DFT results

AgAlP2S6 in C2 was studied in r2SCAN+rVV10, where its volume equals 20.3 Å³/atom.